Calculated properties

BaSr2AlO4F [I4/mcm], F vacancy, in the growth that favours it most by r²SCAN with HSE06 band edges => midgap formation energy 0.16 eV
CuAlSeS [I212121], (101) surface, ending in S over Al, from the bulk band edges by HSE06 => ionization potential 6.41 eV
Rb4Th2(P2Se6)3 [P-1, No. 2], As_Se center, 2i Wyckoff site with reduced coordinates (0.11, 0.27, 0.83) by r²SCAN+rVV10 with HSE06 band edges => N_unpaired (q = +1) 0.00, N_unpaired (q = 0) 1, N_unpaired (q = -1) 0.00
FeCo3Ga2 [P4/mmm, No. 123], (100) surface plane, a half-occupied layer of FeGa2 termination above 3 Co by r²SCAN => isotropic surface stress f (tensile positive) 2.2 N/m
Pt2PdSn [P4/mmm], (001) surface, ending in half a plane of PdSn over 2 Pt by r²SCAN => isotropic surface stress f (tensile positive) 1.5 N/m
monoclinic HfO2 [P21/c, No. 14], Li_i-S_O pair by PBE0 (remark: a level of S_O–Li_i may be missing) => (+/3+) level relative to the valence band maximum 2.24 eV
alpha-Ge3N4, Sb_Ge center, 6c site at fractional coordinates (0.08, 0.51, 0), chemical potentials from the compound's predicted decomposition products by r²SCAN with HSE06 band edges => defect formation energy of the +1 charge state for EF at the valence band edge 0.44 eV, defect formation energy of the -1 charge state for EF at the valence band edge 6.61 eV
alpha-quartz GeO2 [P3121, No. 152], Y_Ge-Hf_Ge pair by HSE06 (remark: Hf_Ge–Y_Ge(-1) is lower with its parts further apart; shallow levels aren't counted) => lowest charge at which the defect is stable -1 e
Mg2CdTe3 [Cc], (010) surface, ending in MgCdTe2 over Mg2Te2 by r²SCAN+rVV10 => isotropic surface stress f (tensile positive) 0.2 N/m
Pb2ZrTiO6 [P4mm, No. 99], self-localized hole by r²SCAN (remark: no self-trapped carrier was found) => self-trapping energy EST 0.00 eV
MgZn2Te3 [Cc], interstitial H, in the growth that favours it most by r²SCAN+rVV10 with HSE06 band edges => defect formation energy of the +1 charge state for EF at the valence band edge 1.00 eV, defect formation energy of the 0 charge state for EF at the valence band edge 2.61 eV, defect formation energy of the -1 charge state for EF at the valence band edge 3.11 eV
Sr8PtSi2O14 [C2, No. 5], (001) surface plane, SrO termination above O, from the bulk band edges by r²SCAN => ionization potential 3.59 eV